First-principles data

rVV10 run on Pb2GeSSe5 (P3m1), on the lattice of Sn2GeSSe5 finished: calculated band gap E_g = 0.0 eV
PBE0 run on MgCdHg2Se4 (I-42m), +0.8% uniaxial strain along [100] finished: calculated band gap E_g = 1.7 eV
M06-HF run on GaAl3AsSb3 (R3m) finished: calculated band gap E_g = 4.8 eV
WC run on LiMgH3 (R3c), +2.25% shear strain between [11-20] and [1-100] finished: calculated band gap E_g = 3.8 eV
r2SCAN-L run on SnSi3O8 (P-4) finished: calculated band gap E_g = 4.2 eV
r2SCAN+rVV10 run on TlSnF3 (R-3) finished: calculated band gap E_g = 3.0 eV
HSE12 run on BaPbGe2O6 (Fm-3m) finished: calculated band gap E_g = 1.3 eV
HSE06 run on Al2PSb (P3m1), +3% biaxial strain in the (0001) plane finished: calculated band gap E_g = 0.7 eV
HSE06 run on Au2In2Sb (P-3m1), -4.5% uniaxial strain along [11-20] finished: calculated band gap E_g = 0.0 eV
HISS run on Ce4Mn4SiGe3 (I4mm), at 20 GPa finished: calculated band gap E_g = 0.0 eV
HSE12s run on TiPtAg (I4mm), on the lattice of TiNiAg finished: calculated band gap E_g = 0.0 eV
AM05 run on Al2PAs (R-3m), on the lattice of Ga2PAs finished: calculated band gap E_g = 0.2 eV
HSEsol run on VZrPtS6 (P3m1) finished: calculated band gap E_g = 0.0 eV
LAK run on tetragonal lead titanate, -3.6% uniaxial strain along [100] finished: calculated band gap E_g = 2.5 eV
BEEF-vdW run on NaVCl6 (R-3) finished: calculated band gap E_g = 0.9 eV
LDA (VWN) run on RuCuGa2 (Fm-3m) finished: calculated band gap E_g = 0.0 eV